Calculated properties

r²SCAN predicts that trimolybdenum silicide (#223) (Cr3Si-type structure, in tension along [110], other stresses relaxed) has a transverse strain (along [001], at 1% tensile strain) of -0.2 %, a transverse strain (along [001], at 2.5% tensile strain) of -0.5 %, a transverse strain (along [001], at 5% tensile strain) of -0.9 %, a transverse strain (along [001], at 7.5% tensile strain) of -1.4 %, a transverse strain (along [001], at 10% tensile strain) of -1.8 % and a transverse strain (along [001], at 12.5% tensile strain) of -2.2 %.

r²SCAN predicts that molybdenum monophosphide (#187) (WC-type structure, in tension along [0001], other stresses relaxed) (remark: past the first instability in r2SCAN) has a transverse strain (along [2-1-10], at 32.5% tensile strain) of -10.4 %, a transverse strain (along [2-1-10], at 35% tensile strain) of -10.9 %, a transverse strain (along [2-1-10], at 37.5% tensile strain) of -11.5 %, a transverse strain (along [2-1-10], at 40% tensile strain) of -12.1 % and a transverse strain (along [2-1-10], at 42.5% tensile strain) of -12.6 %.